| Formula | Symmetry | Case | Functional | Remark | Result |
|---|---|---|---|---|---|
| GaN | - | Sb replacing Ga (Sb<sub>Ga</sub>), M<sub>tot</sub> = 1 μ_B at q = +1, M<sub>tot</sub> = 0 μ_B at q = 0 | HISS | this method missed its lab check | transition level above valence band (+1/0) 3.13 eV; transition level below conduction band (+1/0) 0.93 eV |
| Nb_W in free-standing monolayer Janus 2H-WSSe | - | - | rev-vdW-DF2 | such values missed their lab check | transition level above valence band (0/-1) 0.46 eV; transition level below conduction band (0/-1) 1.29 eV; transition level relative to the vacuum level (0/-1) -5.18 eV |
| monoclinic Ga<sub>2</sub>O<sub>3</sub> | - | Li–H complex (Li<sub>Ga</sub>–H<sub>i</sub>), lowest formation energy configuration for each q | r²SCAN | not checked against measurements | transition level above valence band (+1/0) 0.33 eV; pressure coefficient of the transition level's height above the valence band (+1/0) -8 meV/GPa; pressure coefficient of the transition level's depth below the conduction band (+1/0) 53 meV/GPa |
| GeSi3 | P-4m2 | Sr on Ge's site, an ordered alloy | r2SCAN with HSE06 band edges | a charge may not be stable; this method missed its lab check | transition level above valence band (-1/-2) 0.90 eV; transition level below conduction band (-1/-2) 0.03 eV |
| AsIn | - | W in an interstitial position (W<sub>i</sub>) | r2SCAN+rVV10 with HSE06 band edges | a lower state may be missing; spin-orbit coupling matters here, and is left out; less sure for a partly filled d or f shell; this method missed its lab check | transition level above valence band (+3/+2) 0.38 eV; transition level below conduction band (+3/+2) 0.04 eV |
| interstitial Cu in amorphous TiSi<sub>2</sub>O<sub>6</sub> | - | averaged over the lowest-energy site in each cell | HSE06 on r2SCAN geometries | not checked against measurements; a learned potential made the glass | transition level above valence band (+2/+1) 1.54 eV |
| beta-Si3N4 | P63/m | Rh on Si's site, net spin 1 μB at charge -4 and 0 μB at charge -5 | HISS | an unsure charge correction; this method missed its lab check | transition level above valence band (-4/-5) 6.37 eV; transition level below conduction band (-4/-5) 0.25 eV |
| zinc-blende GaSb | F-43m | W on Ga's site | HSE06 | an unsure finite-size correction; spin-orbit coupling matters here, and is left out; less sure for a partly filled d or f shell | transition level above valence band (+1/0) 0.36 eV; transition level below conduction band (+1/0) 0.52 eV |
| baddeleyite-type HfO<sub>2</sub> | - | N–H complex (N<sub>O</sub>–H<sub>i</sub>), lowest formation energy configuration for each q | DD-r2SCAN | not checked against measurements | transition level above valence band (+2/0) 1.94 eV; pressure coefficient of the transition level's height above the valence band (+2/0) -4 meV/GPa; pressure coefficient of the transition level's depth below the conduction band (+2/0) 12 meV/GPa |
| AlN | - | Ge–O complex (Ge<sub>Al</sub>–O<sub>N</sub>), lowest formation energy configuration for each q | HSE06 | not checked against measurements | transition level above valence band (0/-2) 5.35 eV; pressure coefficient of the transition level's height above the valence band (0/-2) 24 meV/GPa; pressure coefficient of the transition level's depth below the conduction band (0/-2) 19 meV/GPa |
| 4H-SiC | P63mc | Li on Si's site, on the 2a site with 4 C neighbours at a mean 1.88 Å | G0W0@r2SCAN + r2SCAN relaxation energies | an unsure finite-size correction; the host's gap may be too narrow; not converged with the cell's size; not checked against measurements | transition level above valence band (-2/-3) 2.22 eV |
| AlAs | - | O–H complex (O<sub>As</sub>–H<sub>i</sub>), lowest formation energy configuration for each q | DD-r2SCAN | not checked against measurements | transition level above valence band (+2/0) 0.19 eV; pressure coefficient of the transition level's height above the valence band (+2/0) -77 meV/GPa; pressure coefficient of the transition level's depth below the conduction band (+2/0) 59 meV/GPa |